Calculated properties

When ordered AlAs0.6Sb0.4 [Imm2, #44] is calculated with PET-MAD-S 1.6 (machine-learned potential), the bulk modulus is 60 GPa.
We ran GGA-PBEsol on TiTaCN [R-3m] and found that its bulk modulus is 303 GPa.